Crystal & Space group & System & Method & Frequency below which phonons contribute 50% of κ$_{L}$ in 100 nm grains [cm^-1] & Frequency below which phonons contribute 90% of κ$_{L}$ in 100 nm grains [cm^-1] \\
\hline
walstromite (BaCa$_{2}$Si$_{3}$O$_{9}$) & - & at 600 K & DFT-r2SCAN & 60 & 322 \\
ZnAlPS & R3m, rhombohedral & at 300 K & DFT-r2SCAN & 105 & 233 \\
Ca$_{2}$VN$_{3}$ & C2/c, monoclinic & at 600 K & DFT-r2SCAN & 93 & 397 \\
ZnCoAl$_{4}$O$_{8}$ & F$\bar{4}$3m, cubic & at 600 K & r2SCAN+U & 128 & 410 \\